DFT results

the intermediate in the aqueous cleavage of the Si-Ge bond of SiH3-GeH3 (a cluster model of SiGe) by water (helped by H3PO4), 3 further explicit waters, etchant at 1 mol/L, direct path with no adduct; at this point: with the bond broken and a new group on the center
functional: ωB97M-V/SMD//B3LYP-D4
IAO net charge q(Si) of the central atom: 1.01 e
IAO charge on the leaving Ge: -0.32 e
Wiberg bond index of the newly formed Si–O bond: 0.71

monoclinic HfO2 in P21/c, S on O's site next to Y on Hf's site, charge 0, spin 1/2, on the O site with 3 Hf at a mean 2.08 Å, about C1 symmetry, nucleus: S with 2 O at 2.35 to 2.56 Å, 3 Hf at 2.44 to 2.76 Å and 1 Y at 2.90 Å, part of the defect and with the most spin
functional: PBEsol on HSE06 geometries
remark: this charge is never the stable one; the isotropic part lacks core polarization
³³S Fermi contact hyperfine coupling: 27.8 MHz
uniaxial hyperfine constant (A∥ − a)/2 of sulfur-33: 53.6 MHz

reaction Ru(chd)(CO)3* → Ru(CO)3* + chd* on Al-terminated RuAl(100) precovered with 1.9 CH3CH(CH2)CH3 per nm², 1.61 nm² cell, chd: 1,3-cyclohexadiene
functional: harmonic transition-state theory on rev-vdW-DF2
remark: this method missed its lab check on clean surfaces' barriers; a lower path may have been missed; DFT didn't follow the whole path; may be too fast, as any rise to the separated fragments isn't counted
200 °C forward rate constant, log10(k/s⁻¹): 6.8
300 °C forward rate constant, log10(k/s⁻¹): 7.9
400 °C forward rate constant, log10(k/s⁻¹): 8.7

amorphous Al2O3 with one added Ti atom, q = +3, midgap Fermi level, mean over the most stable site in each supercell
functional: HSE06 on r²SCAN geometries
remark: not checked against measurements; a learned potential made the glass
solution energy relative to an isolated Ti atom: -6.74 eV